We ran r²SCAN on Ca2MgPd3 intermetallic (R-3m) and found that its Fermi-level density of states is 0.32 per eV per atom. We ran r²SCAN on RaOsO3 (P63/mmc) and found that its Fermi-level density of states is 0.24 per eV per atom. When the copper gold selenide CuAuSe3 (Pnma) is calculated with r²SCAN, the Fermi-level density of states is 0.33 per eV per atom. When Ni5Al3 intermetallic (Cmmm) is calculated with r²SCAN, the Fermi-level density of states is 0.47 per eV per atom. We ran r²SCAN on Sc6Co5Ni (Cmmm) and found that its Fermi-level density of states is 0.35 per eV per atom. When FeRu4Ir3 intermetallic (Pmn21) is calculated with r²SCAN, the Fermi-level density of states is 0.76 per eV per atom. When the copper chromium titanium sulfide CuCrTiS4 (Ima2) is calculated with r²SCAN, the Fermi-level density of states is 0.028 per eV per atom. We ran r²SCAN on Ta3VRu intermetallic (C2/m) and found that its Fermi-level density of states is 0.58 per eV per atom. When the francium iridium oxide FrIrO3 (P63/mmc) is calculated with r²SCAN, the Fermi-level density of states is 0.47 per eV per atom. We ran r²SCAN on the lanthanum germanide La2Ge5 (Cmmm) and found that its Fermi-level density of states is 0.29 per eV per atom. We ran r²SCAN on LuSn2 intermetallic (Cmcm) and found that its Fermi-level density of states is 0.37 per eV per atom. We ran r²SCAN on CaLaPt8B2 (P6/mmm) and found that its Fermi-level density of states is 0.30 per eV per atom.